Simulation summary

DFT-r2SCAN run on Na₃ScU₂N₆ [C2/m, #12] finished: nearest-neighbour bond length d(U–N) = 2.19 Å, nearest-neighbour bond length d(Sc–N) = 2.29 Å, nearest-neighbour bond length d(Na–N) = 2.58 Å
r²SCAN+rVV10 run on BaYb₂Se₄ [Pnma, #62] finished: nearest-neighbour bond length d(Yb–Se) = 2.80 Å, nearest-neighbour bond length d(Ba–Se) = 3.30 Å
r²SCAN+rVV10 run on Cs₂TiP₂ [Ibam, #72] finished: nearest-neighbour bond length d(Ti–P) = 2.39 Å, nearest-neighbour bond length d(Cs–P) = 3.60 Å
DFT-r2SCAN run on RbSr₂F₆ [Fmmm, #69] finished: nearest-neighbour bond length d(Sr–F) = 2.50 Å, nearest-neighbour bond length d(Rb–F) = 2.82 Å
r²SCAN+U run on CrTiO3(OH) [Pmc21] finished: nearest-neighbour bond length d(O–H) = 0.97 Å, nearest-neighbour bond length d(Ti–O) = 1.84 Å, nearest-neighbour bond length d(Cr–O) = 1.95 Å
r²SCAN+rVV10 run on RbEu₂I₅ [P2₁/c, #14] finished: nearest-neighbour bond length d(Eu–I) = 3.22 Å, nearest-neighbour bond length d(Rb–I) = 3.62 Å
r²SCAN+rVV10 run on RbHg5Br11 [C2/m] finished: nearest-neighbour bond length d(Hg–Br) = 2.46 Å, nearest-neighbour bond length d(Rb–Br) = 3.40 Å
r²SCAN+rVV10 run on LaMg3As3 [P63/mmc] finished: nearest-neighbour bond length d(Mg–As) = 2.52 Å, nearest-neighbour bond length d(La–As) = 3.09 Å
DFT-r2SCAN run on Ti₃NbIr [P-1, #2] finished: nearest-neighbour bond length d(Ti–Ir) = 2.60 Å, nearest-neighbour bond length d(Ti–Nb) = 2.71 Å
DFT-r2SCAN run on ordered ScSb₀.₇₅P₀.₂₅ [Cmmm, #65] finished: nearest-neighbour bond length d(Sc–P) = 2.75 Å, nearest-neighbour bond length d(Sc–Sb) = 2.88 Å
DFT-r2SCAN run on Y₃Mg₃Pd₂Au [P-62m, #189] finished: nearest-neighbour bond length d(Mg–Au) = 2.76 Å, nearest-neighbour bond length d(Mg–Pd) = 2.85 Å, nearest-neighbour bond length d(Y–Pd) = 3.05 Å
r²SCAN+rVV10 run on Cs₂TcBrCl₅ [I4mm, #107] finished: nearest-neighbour bond length d(Tc–Cl) = 2.37 Å, nearest-neighbour bond length d(Tc–Br) = 2.52 Å, nearest-neighbour bond length d(Cs–Cl) = 3.62 Å
DFT-r2SCAN run on La₂AlSi [P2₁/m, #11] finished: nearest-neighbour bond length d(Al–Si) = 2.58 Å, nearest-neighbour bond length d(La–Si) = 3.20 Å
r²SCAN+rVV10 run on CsAgScCl6 [C2] finished: nearest-neighbour bond length d(Sc–Cl) = 2.41 Å, nearest-neighbour bond length d(Ag–Cl) = 2.46 Å, nearest-neighbour bond length d(Cs–Cl) = 3.41 Å
DFT-r2SCAN run on YCoZn [C2/m, #12] finished: shortest Co–Co distance = 2.31 Å, nearest-neighbour bond length d(Co–Zn) = 2.52 Å, nearest-neighbour bond length d(Y–Co) = 2.91 Å
r²SCAN+rVV10 run on GaPCl [R-3m, #166] finished: nearest-neighbour bond length d(Ga–Cl) = 2.12 Å, shortest P–P distance = 2.20 Å
DFT-r2SCAN run on Ca2Pd3CuSn4 [P-4m2] finished: nearest-neighbour bond length d(Cu–Sn) = 2.62 Å, nearest-neighbour bond length d(Pd–Sn) = 2.62 Å, nearest-neighbour bond length d(Ca–Sn) = 3.43 Å
r²SCAN+U run on TlBe₂MoF₈ [R-3, #148] finished: nearest-neighbour bond length d(Be–F) = 1.48 Å, nearest-neighbour bond length d(Mo–F) = 2.07 Å, nearest-neighbour bond length d(Tl–F) = 2.92 Å
r²SCAN+U+rVV10 run on In₂TiBr₂Cl₄ [C2/m, #12] finished: nearest-neighbour bond length d(Ti–Cl) = 2.34 Å, nearest-neighbour bond length d(Ti–Br) = 2.53 Å, nearest-neighbour bond length d(In–Cl) = 3.29 Å
r²SCAN+rVV10 run on MoAt3 [P63/mcm] finished: nearest-neighbour bond length d(Mo–At) = 2.89 Å
DFT-r2SCAN run on BaAg₂CuF₆ [P2₁/c, #14] finished: nearest-neighbour bond length d(Cu–F) = 1.89 Å, nearest-neighbour bond length d(Ag–F) = 2.34 Å, nearest-neighbour bond length d(Ba–F) = 2.56 Å
DFT-r2SCAN run on Ni₄Zn₅Ga [C2/m, #12] finished: nearest-neighbour bond length d(Ni–Ga) = 2.39 Å, nearest-neighbour bond length d(Ni–Zn) = 2.43 Å
r²SCAN+rVV10 run on RbNaRhCl6 [P312] finished: nearest-neighbour bond length d(Rh–Cl) = 2.32 Å, nearest-neighbour bond length d(Na–Cl) = 2.74 Å, nearest-neighbour bond length d(Rb–Cl) = 3.22 Å
DFT-r2SCAN run on ordered Sr₁.₅Ca₃.₅Pd₂ [C2/m, #12] finished: nearest-neighbour bond length d(Ca–Pd) = 2.90 Å, nearest-neighbour bond length d(Sr–Pd) = 3.32 Å